Calculated properties

Crystal; Symmetry; Method; Elastic stiffness coefficient c44 [GPa]
SnTiCs4Cl12; P4/mmm; PET-MAD-S 1.6 (machine-learned potential); 8.49